VNbB2 (Amm2) / r²SCAN / resistivity at 300 K of a square wire 8 nm wide in r2SCAN 24.9 μΩ cm
Cd5Ba (P6/mmm) / r²SCAN / resistivity at 300 K of a square wire 8 nm wide in r2SCAN 28.7 μΩ cm
Ba3Ge2C6H3 (P3m1) / r²SCAN / resistivity at 300 K of a square wire 8 nm wide in r2SCAN 28.9 μΩ cm
CdK5P (P-6m2) / r²SCAN / resistivity at 300 K of a square wire 8 nm wide in r2SCAN 23.3 μΩ cm
Ti2CN (I41/amd) / r²SCAN / resistivity at 300 K of a square wire 8 nm wide in r2SCAN 19.4 μΩ cm
TiMg2B6 (P6/mmm) / r²SCAN / resistivity at 300 K of a square wire 8 nm wide in r2SCAN 20.9 μΩ cm
Cu2Li3P2 (R-3m) / r²SCAN / resistivity at 300 K of a square wire 8 nm wide in r2SCAN 17.8 μΩ cm / product of density and phonon-limited resistivity at 300 K 37.7 μΩ cm g/cm³
GaPtO2 (R-3m) / r²SCAN / resistivity at 300 K of a square wire 8 nm wide in r2SCAN 11.3 μΩ cm
PbCd2K2As (P4mm) / r²SCAN / resistivity at 300 K of a square wire 8 nm wide in r2SCAN 29.1 μΩ cm
Hg2Na (P6/mmm) / r²SCAN / resistivity at 300 K of a square wire 8 nm wide in r2SCAN 29.8 μΩ cm
Pb3Zr5Te (P6_3/mcm) / r²SCAN / resistivity at 300 K of a square wire 8 nm wide in r2SCAN 75.4 μΩ cm
AgCa (Cmcm) / r²SCAN / resistivity at 300 K of a square wire 8 nm wide in r2SCAN 16.2 μΩ cm
Nb2ScB6 (P6/mmm) / r²SCAN / resistivity at 300 K of a square wire 8 nm wide in r2SCAN 19.7 μΩ cm
Pt2PdMg2Na (P4/mmm) / r²SCAN / resistivity at 300 K of a square wire 8 nm wide in r2SCAN 12.7 μΩ cm
Al6Fe2NaSi3 (P6/mmm) / r²SCAN / resistivity at 300 K of a square wire 8 nm wide in r2SCAN 38.9 μΩ cm
ScNbC2 (R-3m) / r²SCAN / resistivity at 300 K of a square wire 8 nm wide in r2SCAN 59.7 μΩ cm